Within r2SCAN+rVV10, cubic NbNi₄Cu₄InGa₆ (P4̄3m, No. 215) is found to have a heat of formation of -0.15 eV/atom.
Within RPBE, the orthorhombic Zr₃Al₂Si (010) surface (Cmcm, No. 63) is found to have a ΔE_S (RPBE) of -2.57 eV.